LuIr3B2 (P6/mmm), no spin
functional: r2SCAN
energy of formation: -0.7 eV/atom

Ca6Rh (R-3)
functional: r²SCAN+rVV10
energy of formation: -0.2 eV/atom

RuAsS (Fdd2)
functional: r2SCAN
energy of formation: -0.6 eV/atom

K2MgSc2S5 (R3m)
functional: r²SCAN+rVV10
energy of formation: -2.0 eV/atom

Eu2Sc5O9 (C2/m)
functional: r2SCAN
energy of formation: -3.6 eV/atom

UMoC2 (Pnma)
functional: r2SCAN
energy of formation: -0.4 eV/atom

Pb2HoSI5 (P-3m1)
functional: PBE
energy of formation: -1.0 eV/atom

Hf(TeO3)F2 (P-1)
functional: r²SCAN+D4
energy of formation: -2.8 eV/atom

CuCo4O5 (P-1)
functional: r²SCAN+U
energy of formation: -1.1 eV/atom

MnRhF6 (P-1)
functional: r²SCAN+U
energy of formation: -2.3 eV/atom

LuFeO3 (R3c)
functional: r2SCAN
energy of formation: -2.7 eV/atom

Ba4Cu2ZnMoO10 (Fmm2)
functional: r2SCAN
energy of formation: -2.0 eV/atom

NiBe2B (Pnma)
functional: PBE
energy of formation: -0.2 eV/atom

tin(II) oxide (P213)
functional: optB86b-vdW
energy of formation: -1.3 eV/atom
observed: SnO (P4/nmm): formation enthalpy -68.4 kcal/mol, or -1.48 eV/atom (single crystal, 298 K)

Na2GeRuO6 (P1)
functional: r2SCAN
energy of formation: -1.5 eV/atom

aluminium metaphosphate (P21/c)
functional: r²SCAN+rVV10
energy of formation: -2.6 eV/atom

Li2ZrSb2 (P-3m1)
functional: r2SCAN
energy of formation: -0.7 eV/atom

Sr5FeCr2O8 (Pmmm)
functional: r²SCAN+U
energy of formation: -2.6 eV/atom

BaSrTi2O6 (Cm)
functional: r2SCAN
energy of formation: -3.4 eV/atom

TlAg3O3 (I4132)
functional: r2SCAN
energy of formation: -0.2 eV/atom

NdNiGa (Pnma), no spin
functional: PBE
energy of formation: -0.6 eV/atom

Na3Mg2PBr4 (R-3m)
functional: r²SCAN+rVV10
energy of formation: -1.5 eV/atom

CsBa2TaW2O8N2 (P4/mmm)
functional: PBE
energy of formation: -2.2 eV/atom

CuTeSeBr (P21/c)
functional: r²SCAN+rVV10
energy of formation: -0.3 eV/atom